a-HfO₂ with a surface OH coverage of 6.7 per nm², reaction [C6H5O3P]H* + Hf(NMe2)4 → [C6H5O3P]Hf(NMe2)3* + HNMe2 (Hf(NMe2)4 = tetrakis(dimethylamido)hafnium) at a full inhibitor layer of phenylphosphonic acid (bound by PhPO3H2 + OH* → PC6H5O3* + H* + H2O; 3.3 per nm²), less one molecule per cell,, 1.19 nm² cell / ωB97M-V//r2SCAN+rVV10 (remark: not checked against measurements; one patch of a glass that a learned potential made; the reference layer relaxed to a lower form) / reaction energy (from the separated reactants to the adsorbed products) -2.46 eV / reaction energy (from the separated reactants to the separated products) -2.16 eV